r2SCAN meta-GGA predicts that Ta dopant on the Si lattice site at the Shockley partial with 30° between its line and Burgers vector in cubic silicon (space group Fd-3m) (Burgers vector 1/6⟨112⟩, line along ⟨110⟩, glide plane (111), core structure: glide set, with its core atoms paired along the line, one defect per 15.4 Å of line) (remark: this method missed its lab check) has a segregation energy to the dislocation with E<sub>F</sub> at VBM + 0.14 eV, sign chosen so that positive means attraction of 1.45 eV and a segregation energy to the dislocation with E<sub>F</sub> at VBM + 0.73 eV, sign chosen so that positive means attraction of 1.01 eV.